With r²SCAN, we obtain for an In atom (bonded to 5 O at 2.13 to 2.16 Å) in reduced-density amorphous InGaZnO$_4$ (ρ = 4.75 g cm⁻³) (defect-free quenched configuration #5) (remark: such values missed their lab check, which had only other elements; a learned potential made the glass) a ¹¹⁵In quadrupolar coupling constant C_Q of 215 MHz and an EFG asymmetry parameter η of 0.67. Calculations on the aqueous conversion of [Fe(CN)(H2O)5]⁺ (octahedral, quintet, ligand bound by 1 C) to [Fe(CN)(H2O)4]⁺ (trigonal bipyramidal, quintet, ligand bound by 1 C) (balanced by liquid water; ligand, in any protonation state: cyanide) with r2SCAN-D4/SMD//B3LYP-D4 with no outer waters (remark: not checked against measurements) yield a standard-state Gibbs free energy change (25 °C) of 11.5 kJ mol⁻¹. With optB86b-vdW on r2SCAN geometries, we obtain for the neutral Ta vacancy in tantalum nitride (space group P$\bar{6}$2m) (remark: not checked against measurements) a formation energy relative to bulk Ta of 2.82 eV. With HSE06-D3//r2SCAN+rVV10, we obtain for AlCl₃ on a Ge(100)-(2×1) slab whose dimers each hold one SH and one H, with all SH on the same side of the row (coverage 0.78 per nm², intact) (remark: not checked against measurements; counts from the monomer, though the vapour can be largely dimers) an adsorption energy (negative if bound) of -1.49 eV. Calculations on LuNi4B (space group P6/mmm) (r2SCAN structure) with r²SCAN yield an areal ballistic conductance for transport normal to the (0001) plane of 0.660 ×10¹⁵ S/m², an areal ballistic conductance for transport normal to the (10$\bar{1}$0) plane of 0.366 ×10¹⁵ S/m², an areal ballistic conductance for transport normal to the (11$\bar{2}$0) plane of 0.369 ×10¹⁵ S/m² and an areal ballistic conductance for transport normal to the (10$\bar{1}$1) plane of 0.509 ×10¹⁵ S/m². With rev-vdW-DF2//r2SCAN+rVV10, we obtain for the reaction CH3* + H* → CH4(g) (recombinative desorption) at the two atoms of one dimer (Si-CH3 and Ge-H) on otherwise passivated Si(001)-(2×1):Cl surface (simulation box cross-sectional area: 2.36 nm2) (remark: not checked against measurements; other bonds change too; the surface rearranged as it relaxed) an energy of the separated products relative to the initial state of 1.42 eV, a reaction energy (to the adsorbed products, before desorption) of 1.19 eV and a ΔE$_{des}$ (gaseous product) of 0.23 eV. With r2SCAN+rVV10, we obtain for bis(ethylcyclopentadienyl)ruthenium adsorbed on a full inhibitor layer of diethyl disulfide (bound by Et2S2 → 2 C2H5S*; 2.5 per nm²), less one molecule per cell, on clean Ru(0001) (1.57 nm² of surface per supercell) a shortest C–Ru distance between the molecule and the surface (C in the molecule, Ru in the surface) of 2.63 Å, a z(Ru, precursor) − z(top heavy atom, undisturbed layer) of 0.6 Å and a net QTAIM (Bader) charge of the adsorbed species of -0.06 e. With HSE06 on r2SCAN+rVV10 geometries, we obtain for a free-standing (111) slab of monoclinic (P21/c) ZrO$_2$ with 3 cation layers (H$_2$O uptake: 4 per 49 Å² per face) (remark: not checked against measurements; sensitive to the arrangement of H) an unsigned vacuum potential jump ΔV$_{vac}$ between opposite faces of 0.00 eV and a change in ionization potential relative to the bare film (from the bulk VBM, averaged over both surfaces) of -0.83 eV. With HSE06 + transition-state theory with a kT/h prefactor, we obtain for a Si dangling bond (backed by two Ge and one O) near the interface of HfO2/SiO2 on Si0.75Ge0.25(001) strained to Si (0.4 Å into the Si0.75Ge0.25 from interface 4, the lower (001) face of Si0.75Ge0.25 against SiO2, total charge 0, reaction: Si-H + H′2 → Si-H′ + HH′) (remark: one path at one site in one model; the reactants have a lower arrangement; this method missed its lab check) a base-10 logarithm of the zero-point-corrected forward rate in s⁻¹ at 125 °C of -8.0 and a base-10 logarithm of the zero-point-corrected forward rate in s⁻¹ at 400 °C of 0.8. Calculations on the gas-phase dissociative ionization e⁻ + EtNH2 → NHEt + H⁺ + 2 e⁻ (parent molecule: ethylamine) with ωB97M-V//ωB97X-D3(BJ) yield a thermodynamic threshold (T = 0 K) of 17.64 eV. Calculations on the gas-phase dissociative electron attachment e⁻ + SiMe(CF3) → Si(CF3) + CH3⁻ with CCSD(T)//ωB97X-D3(BJ) (remark: not checked against measurements) yield a thermodynamic threshold (T = 0 K) of 3.21 eV. Calculations on the gas-phase reaction [BH2(OEt)]2 → 2 BH2(OEt) with CCSD(T)//PBE0-D3(BJ) (remark: not checked against measurements) yield a 298 K dissociation enthalpy of 50.4 kJ mol⁻¹. Calculations on NH2 adsorbed on Co/Si-terminated CoSi2(110) with r2SCAN+rVV10//rev-vdW-DF2 (remark: the same calculation in rev-vdW-DF2 missed its lab check) yield a formation energy relative to NH$_3$(g) and H$_2$(g) of -1.17 eV. With PBE0-D3(BJ)//ωB97X-D3(BJ), we obtain for the reaction RhF$_3$(g) + e⁻ → RhF$_2$⁻(g) + F(g) (remark: not checked against measurements) a thermodynamic threshold (T = 0 K) of 0.10 eV. Calculations on an O atom (bonded to 3 In and 1 Ga; 2.73 Å from the defect) at an O vacancy (charge 0; the missing O was bonded to 1 In and 2 Ga; nearest metals Ga at 1.4 Å, Ga at 1.6 Å, In at 2.6 Å, In at 3.8 Å and In at 3.9 Å) in amorphous In-Ga mixed oxide with a molar In-to-Ga ratio of 1:1 with r²SCAN (remark: such values missed their lab check; a learned potential made the glass) yield an oxygen-17 quadrupolar coupling C_Q of 1.53 MHz and an EFG asymmetry parameter η of 0.48. With r2SCAN+rVV10, we obtain for the reaction RuCpEt(CO)2 → Ru(C5H5)Et(CO)* + CO (RuCpEt(CO)2 = dicarbonyl(cyclopentadienyl)(ethyl)ruthenium) on Cu2O(100) with 5.6 bridging OH per nm² (a model of copper's native oxide) (1.43 nm² cell) a d$_{TS}$(Ru–O) of the bond formed in the reaction of 2.64 Å, a d$_{TS}$(Ru–C) of the bond cleaved in the reaction of 2.48 Å and a lower limit of the transition-state imaginary frequency of 132 cm-1. With r2SCAN ΔSCF, we obtain for an O atom (of a hydroxyl; neighbours Zn at 1.96 Å (which has 4 O), In at 2.10 Å (5 O); H at 0.975 Å; 0.97 Å from the defect) at interstitial H (charge -1; as a hydroxyl; nearest metals Zn at 2.4 Å, Zn at 2.5 Å, In at 2.5 Å, In at 2.9 Å and In at 3.3 Å) in amorphous InGaZnO_x (In/Ga/Zn molar ratio 5/1/3) (remark: a learned potential made the glass; it may ionize in a larger cell; metals trap two of the electrons, and in HSE06 such forms are almost never as stable as charge +1; includes a lasting rearrangement of the glass; without the cell's charged background, about 0.2 eV higher per unit of positive charge) an oxygen 1s core-level binding energy minus its mean value in the film without defects of 2.03 eV. With binary-encounter-Bethe (BEB) theory on Hartree-Fock orbitals with an ωB97M-V threshold, we obtain for gaseous CFBr2I (name: dibromofluoroiodomethane) (remark: not checked against measurements) a total electron ionization cross section at 10 eV of 0.0355 Å², a total electron ionization cross section at 12 eV of 0.741 Å², a total electron ionization cross section at 15 eV of 2.98 Å², a total electron ionization cross section at 20 eV of 6.47 Å², a total electron ionization cross section at 30 eV of 10.9 Å² and a total electron ionization cross section at 50 eV of 14.2 Å². Calculations on a freestanding (111)-oriented HfO$_2$ thin film 5 cation layers thick, cut from the ferroelectric orthorhombic Pca2_1 phase (1 N on O sites at the positive face and as many added H⁺ at the negative face per 45 Å² cell, polar c axis) with one-shot HSE06 on r2SCAN+rVV10 orbitals and geometries (remark: this method missed its lab check; sensitive to the arrangement of H; the k-mesh can miss a band edge) yield an ionization energy (IE) from the bulk VBM at the face with positive polarization charge of 7.64 eV and a bulk-based ionization potential (IP) of the negative polar face of 7.26 eV. Calculations on Rh(111): cyclo[CH$_2$CH$_2$CH$_2$CH$_2$CH$_2$CH]* → cyclo[CH$_2$CH$_2$CH$_2$CH$_2$CHCH]* + H* with optB88-vdW//rev-vdW-DF2 (remark: the same calculation in rev-vdW-DF2 missed its lab check) yield a transition-state energy relative to the adsorbed reactant of 0.56 eV. With rev-vdW-DF2 on r2SCAN+rVV10 geometries, we obtain for the reaction Si-O + HF → Si-F + H-O of one molecule with one Si-O bond in porous OSG (SiCOH) network of composition Si$_{27}$C$_{18}$O$_{45}$H$_{54}$ with three Si atoms for every two methyl groups (a single typical 1.62 Å bond between the attacked Si (bound to 3 O, 1 C) and the leaving O (bound to 2 Si, bond angle 141°)) (remark: the same calculation in r2SCAN+rVV10 missed its lab check on reaction energies; the glass is a bond-switching model) a reaction energy relative to the gas-phase molecule and the pristine glass (negative = exothermic) of -0.09 eV. With r²SCAN, we obtain for the (311) twin boundary in rutile TiO2 (remark: not checked against measurements; may depend on the cell's size) a GB energy of 0.450 J m-2 and a grain boundary expansion (excess volume per unit area) of 0.18 Å. Calculations on tetrakis(dimethylamido)hafnium adsorbed on a full inhibitor layer of acetic acid (bound by AcOH → C2H3O2* + ½ H2; 6.7 per nm²), less one molecule per cell, on clean Cu(111) (in-plane cell area 1.48 nm², pressure of the gas 10 Pa) with transition-state theory on rev-vdW-DF2//r2SCAN+rVV10 (remark: not checked against measurements; with estimated vibrations) yield a log₁₀ of the equilibrium fractional surface coverage of the undissociated molecule at 250 °C, reactions excluded of -10.4. Calculations on an O atom (bonded to 1 In, 1 Ga and 1 Zn at 1.95 to 2.10 Å) in amorphous InGaZnO_x (In/Ga/Zn molar ratio 4/2/3) (defect-free quenched configuration #2) with r2SCAN with semicore states (remark: such values missed their lab check; a learned potential made the glass) yield an oxygen-17 quadrupolar coupling C_Q of 5.17 MHz.